First-principles data

[r²SCAN+rVV10] initially bare (111)-oriented Cu2O after a surface uptake of 4.8 × 10¹⁴ HCl/cm², A = 1.24 nm² per surface cell (remark: a rebuilt layer, which a real surface needn't reach; from a provisional projection): mean ICOHP of the intact back bonds to Cu, O before the modification (surface Cu bonded to 1 Cl of the added atoms) = -1.29 eV, mean ICOHP of the intact back bonds to Cu, O after the modification (surface Cu bonded to 1 Cl of the added atoms) = -1.04 eV